transition-state theory on r2SCAN+rVV10 gives the reaction Sc-O + H2O → Sc-OH + H-O of one molecule with one Sc-O bond in non-crystalline Sc$_2$O$_3$ (at one 2.14 Å bond picked as typical, with the attacked Sc bonded to 6 O, and the leaving O to 4 Sc at angles of 97°, 98° and 118° to the bond) (remark: not checked against measurements; a learned potential made the glass; other bonds change too; the search is unsure in glasses with a metal; rough, as the saddle's unstable mode wasn't resolved; the attacked bond doesn't fully break; no tunnelling or back reaction) a common logarithm of the rate constant in s⁻¹ at T = 400 °C, given a molecule neighboring the bond of 12.1, a log10(r/s⁻¹) for the per-bond rate r at 400 °C and an equilibrium gas pressure of 1 bar of -7.6, a common logarithm of the rate constant in s⁻¹ at T = 900 °C, given a molecule neighboring the bond of 12.6 and a log10(r/s⁻¹) for the per-bond rate r at 900 °C and an equilibrium gas pressure of 1 bar of -2.4. transition-state theory on r2SCAN+rVV10 gives the reaction Si-O + H2 → Si-H + H-O of one molecule with one Si-O bond in B/P co-doped amorphous silica (3 B and 2 P per 14 Si, Si$_{28}$B$_6$P$_4$O$_{75}$ supercell) (at one 1.62 Å bond picked as typical, with the attacked Si bonded to 4 O, and the leaving O to 2 Si at an angle of 136° to the bond) (remark: not checked against measurements; the glass is a bond-switching model; may be several orders of magnitude too high; no tunnelling or back reaction) a common logarithm of the rate constant in s⁻¹ at T = 25 °C, given a molecule neighboring the bond of -27.9 and a log10(r/s⁻¹) for the per-bond rate r at 25 °C and an equilibrium gas pressure of 1 bar of -37.3. transition-state theory on r2SCAN-D4//PBE0-D3(BJ) with Lindemann falloff gives the gas-phase reaction cyclo[C(CH(CH3)2)CH2CH2C(CH3)CHCH] → cyclo[C(C(CH3)2)CH2CHC(CH3)CHCH] + H2 (remark: the same calculation in ωB97M-V missed its lab check on main-group rates) a lg(k/s⁻¹) at 300 °C in 100 Pa of N$_2$ of -23.8. transition-state theory on CCSD(T)//PBE0-D3(BJ) with Lindemann falloff predicts that the gas-phase reaction CHF3 → CF2 + HF (remark: the same calculation in ωB97M-V missed its lab check on main-group rates) has a lg(k/s⁻¹) at 300 °C in 100 Pa of N$_2$ of -14.7. transition-state theory on ωB97M-V//PBE0-D3(BJ) with Lindemann falloff gives the gas-phase reaction AlH2(dmap) → AlH(CH3N(CH2)CH2CH(CH3)O) + H2 (dmap: 1-dimethylamino-2-propoxide) (remark: this method missed its lab check on main-group rates) a lg(k/s⁻¹) at 300 °C in 100 Pa of N$_2$ of -8.1. transition-state theory on ωB97M(2)//PBE0-D3(BJ) with Lindemann falloff predicts that the gas-phase reaction Hf(CH3)2Cp2 → Hf(CH2)Cp2 + CH4 (remark: the same calculation in ωB97M-V missed its lab check on main-group rates) has a lg(k/s⁻¹) at 300 °C in 100 Pa of N$_2$ of -3.7. rev-vdW-DF2 + harmonic transition-state theory gives O diffusion away from the bulk at the Al-terminated RuAl(100) surface (1.4 O atoms/nm², from its most stable site up to 2.15 Å deep to that on the surface) (remark: not checked against measurements) a rate constant at 200 °C expressed as log₁₀(k/s⁻¹) of 9.8, a rate constant at 300 °C expressed as log₁₀(k/s⁻¹) of 10.3 and a rate constant at 400 °C expressed as log₁₀(k/s⁻¹) of 10.8. r2SCAN+rVV10 + harmonic transition-state theory on rescaled rev-vdW-DF2 geometries and vibrations gives outward diffusion of B at the Ta(110) surface (1.6 B atoms/nm², from its most stable site 2.15 to 4.3 Å deep to that up to 2.15 Å deep) (remark: not checked against measurements) a rate constant at 200 °C expressed as log₁₀(k/s⁻¹) of -1.3, a rate constant at 300 °C expressed as log₁₀(k/s⁻¹) of 1.2 and a rate constant at 400 °C expressed as log₁₀(k/s⁻¹) of 3.0. rev-vdW-DF2 + harmonic transition-state theory gives hydrogen diffusion from below toward the Ru(0001) surface (1.7 H atoms/nm², from its most stable site up to 2.15 Å deep to that on the surface, no tunneling) (remark: almost no barrier, so only a formal rate) a rate constant at 200 °C expressed as log₁₀(k/s⁻¹) of 12.8, a rate constant at 300 °C expressed as log₁₀(k/s⁻¹) of 12.9 and a rate constant at 400 °C expressed as log₁₀(k/s⁻¹) of 12.9. BEEF-vdW + harmonic transition-state theory on rescaled rev-vdW-DF2 geometries and vibrations gives carbon diffusion from below toward the Ir(111) surface (1.7 C atoms/nm², from its most stable site up to 2.15 Å deep to that on the surface) a rate constant at 200 °C expressed as log₁₀(k/s⁻¹) of 9.3, a rate constant at 300 °C expressed as log₁₀(k/s⁻¹) of 9.9 and a rate constant at 400 °C expressed as log₁₀(k/s⁻¹) of 10.4. transition-state theory on r2SCAN+rVV10 predicts that the reaction Si-N + HF → Si-F + H-N of one molecule with one Si-N bond in non-crystalline Si$_2$N$_2$O (at one 1.75 Å bond picked for a low transition state, with the attacked Si bonded to 4 N, and the leaving N to 3 Si at angles of 115° and 154° to the bond) (remark: not checked against measurements; a learned potential made the glass; may be several orders of magnitude too high; the attacked bond doesn't fully break; no tunnelling or back reaction) has a common logarithm of the rate constant in s⁻¹ at T = 25 °C, given a molecule neighboring the bond of 6.3 and a log10(r/s⁻¹) for the per-bond rate r at 25 °C and an equilibrium gas pressure of 1 bar of 5.8. r2SCAN+rVV10 + harmonic transition-state theory on rescaled rev-vdW-DF2 geometries and vibrations gives H diffusion away from the bulk at the Al-terminated Al$_3$Ta(110) surface (1.4 H atoms/nm², from its most stable site 2.15 to 4.3 Å deep to that up to 2.15 Å deep, no tunneling) (remark: not checked against measurements) a rate constant at 200 °C expressed as log₁₀(k/s⁻¹) of 8.9, a rate constant at 300 °C expressed as log₁₀(k/s⁻¹) of 9.6 and a rate constant at 400 °C expressed as log₁₀(k/s⁻¹) of 10.1. transition-state theory on r2SCAN+rVV10 gives the reaction Si-O + H2O → Si-OH + H-O of one molecule with one Si-O bond in non-crystalline La$_2$Si$_2$O$_7$ (at one 1.59 Å bond picked for a low transition state, with the attacked Si bonded to 4 O, and the leaving O to 1 Si and 2 La at angles of 105° and 141° to the bond) (remark: not checked against measurements; a learned potential made the glass; other bonds change too; may be several orders of magnitude too high; the search is unsure in glasses with a metal; includes the molecule's move from another atom, where it may react more easily; rough, as the saddle's unstable mode wasn't resolved; the attacked bond doesn't fully break; a higher saddle may lie on the way; no tunnelling or back reaction) a common logarithm of the rate constant in s⁻¹ at T = 25 °C, given a molecule neighboring the bond of 0.0. transition-state theory on ωB97M-V//PBE0-D3(BJ) with Lindemann falloff predicts that the gas-phase reaction CH2CCHC(CH2)OH → CH2CCCCH2 + H2O (remark: this method missed its lab check on main-group rates) has a lg(k/s⁻¹) at 300 °C in 100 Pa of N$_2$ of -15.6. rev-vdW-DF2 + harmonic transition-state theory predicts that hydrogen diffusion from below toward the Cu(111) surface (the most weakly bound atom of an adsorbed layer of 9.9 H atoms/nm² (5 per cell), with the others left on the surface, from its most stable site up to 2.15 Å deep to that on the surface, no tunneling) (remark: not checked against measurements; the saddle leads to a state with another adatom moved) has a rate constant at 200 °C expressed as log₁₀(k/s⁻¹) of 10.0, a rate constant at 300 °C expressed as log₁₀(k/s⁻¹) of 10.5 and a rate constant at 400 °C expressed as log₁₀(k/s⁻¹) of 10.8. transition-state theory on r2SCAN+rVV10 gives the reaction Si-N + NH3 → Si-NH2 + H-N of one molecule with one Si-N bond in non-crystalline Si$_4$O$_5$N$_2$ (at one 1.71 Å bond picked as typical, with the attacked Si bonded to 1 O and 3 N, and the leaving N to 3 Si at angles of 113° and 119° to the bond) (remark: not checked against measurements; a learned potential made the glass; other bonds change too; may be several orders of magnitude too high; includes the molecule's move from another atom, where it may react more easily; the attacked bond doesn't fully break; no tunnelling or back reaction) a common logarithm of the rate constant in s⁻¹ at T = 25 °C, given a molecule neighboring the bond of -28.0. transition-state theory on r2SCAN+rVV10 predicts that the reaction Hf-N + NH3 → Hf-NH2 + H-N of one molecule with one Hf-N bond in amorphous Hf2Si2O5N2 (at one 2.06 Å bond picked for a low transition state, with the attacked Hf bonded to 3 O and 2 N, and the leaving N to 4 Hf at angles of 94°, 103° and 136° to the bond) (remark: not checked against measurements; a learned potential made the glass; other bonds change too; the search is unsure in glasses with a metal; the attacked bond doesn't fully break; no tunnelling or back reaction) has a common logarithm of the rate constant in s⁻¹ at T = 400 °C, given a molecule neighboring the bond of 3.0, a log10(r/s⁻¹) for the per-bond rate r at 400 °C and an equilibrium gas pressure of 1 bar of 3.0, a common logarithm of the rate constant in s⁻¹ at T = 900 °C, given a molecule neighboring the bond of 7.3 and a log10(r/s⁻¹) for the per-bond rate r at 900 °C and an equilibrium gas pressure of 1 bar of 5.2. transition-state theory on PBE0-D3(BJ) with Lindemann falloff predicts that the gas-phase reaction CF2CCHC(CF2)OH → CF2CCCCF2 + H2O (remark: the same calculation in ωB97M-V missed its lab check on main-group rates) has a lg(k/s⁻¹) at 300 °C in 100 Pa of N$_2$ of -17.0. transition-state theory on PBE0-D3(BJ) with Lindemann falloff predicts that the gas-phase reaction Al(N(CH3)2)2(hfac) → Al(CH3NCH2)(hfac) + HN(CH3)2 (hfac: hexafluoroacetylacetonate) (remark: the same calculation in ωB97M-V missed its lab check on main-group rates; the saddle lies below the separated products) has a lg(k/s⁻¹) at 300 °C in 100 Pa of N$_2$ of -7.5. transition-state theory on ωB97M-V with Lindemann falloff gives the gas-phase reaction CH3CH(CH3)NCCH2 → CH3CHCH2 + CH2CNH (remark: this method missed its lab check on main-group rates) a lg(k/s⁻¹) at 300 °C in 100 Pa of N$_2$ of -11.4. BEEF-vdW + harmonic transition-state theory on rescaled rev-vdW-DF2 geometries and vibrations predicts that near-surface O diffusion into the Si-terminated (112) slab of tetragonal WSi$_2$ (the most weakly bound atom of an adsorbed layer of 9.7 O atoms/nm² (8 per cell), with the others left on the surface, from its most stable site on the surface to that up to 2.15 Å deep) (remark: not checked against measurements; the layer reconstructs the surface, and other reconstructions may be lower) has a rate constant at 200 °C expressed as log₁₀(k/s⁻¹) of -7.8, a rate constant at 300 °C expressed as log₁₀(k/s⁻¹) of -4.2 and a rate constant at 400 °C expressed as log₁₀(k/s⁻¹) of -1.6. transition-state theory on r2SCAN+rVV10 gives the reaction Ti-O + H2O → Ti-OH + H-O of one molecule with one Ti-O bond in non-crystalline SrTiO$_3$ (at one 1.83 Å bond picked as typical, with the attacked Ti bonded to 5 O, and the leaving O to 2 Ti and 2 Sr at angles of 90°, 94° and 129° to the bond) (remark: not checked against measurements; a learned potential made the glass; other bonds change too; the search is unsure in glasses with a metal; includes the molecule's move from another atom, where it may react more easily; the attacked bond doesn't fully break; no tunnelling or back reaction) a common logarithm of the rate constant in s⁻¹ at T = 400 °C, given a molecule neighboring the bond of 6.0 and a common logarithm of the rate constant in s⁻¹ at T = 900 °C, given a molecule neighboring the bond of 8.9. transition-state theory on CCSD(T)//PBE0-D3(BJ) with Lindemann falloff gives the gas-phase reaction cyclo[CH(SiH3)CHCHCHCH] → CpH + SiH2 (remark: the same calculation in ωB97M-V missed its lab check on main-group rates) a lg(k/s⁻¹) at 300 °C in 100 Pa of N$_2$ of -11.8. transition-state theory on r2SCAN+rVV10 gives the reaction Si-H + NH3 → Si-NH2 + H2 of one molecule with one Si-H bond in amorphous hydrogenated silicon carbonitride (a-SiCN:H) containing 21 at.% hydrogen (Si$_{46}$N$_{32}$C$_{26}$H$_{28}$ model) (at one 1.47 Å bond picked as typical, with the attacked Si bonded to 1 H, 2 N and 1 C, and the leaving H to 1 Si) (remark: not checked against measurements; the glass is a bond-switching model; other bonds change too; this glass's gap and easiest reactions may be those of defects; the highest of 2 saddles; no tunnelling or back reaction) a common logarithm of the rate constant in s⁻¹ at T = 400 °C, given a molecule neighboring the bond of -0.8, a log10(r/s⁻¹) for the per-bond rate r at 400 °C and an equilibrium gas pressure of 1 bar of -11.8, a common logarithm of the rate constant in s⁻¹ at T = 900 °C, given a molecule neighboring the bond of 4.8 and a log10(r/s⁻¹) for the per-bond rate r at 900 °C and an equilibrium gas pressure of 1 bar of -4.8.